With DFT-r2SCAN, we obtain for a mercury-for-aluminum substitution (Hg_Al) (next to 6 Al and 6 Ti) in Al2Ti [I4_1/amd, #141] (1-in-16 replacement) a ΔE_sub of 0.93 eV.